Computed values

[r²SCAN] tetragonal Lu1 O4 S5 U4 in I4/mmm: electrons per atom (filled shells, Lu 5d) = 1.5, band centre from the Fermi level (filled shells, Lu 5d) = -4.17 eV, electrons per atom (filled shells, Lu 4f) = 14, band centre from the Fermi level (filled shells, Lu 4f) = -5.76 eV, electrons per atom (filled shells, U 6d) = 1.5, band centre from the Fermi level (filled shells, U 6d) = -5.20 eV
[r²SCAN] monoclinic Al3 Ga1 La3 in C2/m: magnetic moment = 0.16 μB/atom
[r²SCAN] trigonal Ba1 O6 Pu1 Tm1 in P3̄1c: nearest neighbours (Pu–O) = 2.00 Å, nearest neighbours (Tm–O) = 2.22 Å, nearest neighbours (Ba–O) = 2.71 Å
[r²SCAN] monoclinic phosphoryl nitride (PON) in Cc: electron mass (at 15° from the normal to the bc plane) = 0.70 m_e, electron mass (at 15° from c) = 1.3 m_e, electron mass (along b) = 1.7 m_e